DFT results

formula & system & theory & Ni 3d share of the extra electron's orbital in the fragmented anion [%] & root-mean-square radius of the extra electron's orbital in the fragmented anion [Å] \\
\hline
gaseous Ni(PMe3) & name: (trimethylphosphine)nickel & ωB97M-V//ωB97X-D3(BJ) & 98 & 0.8 \\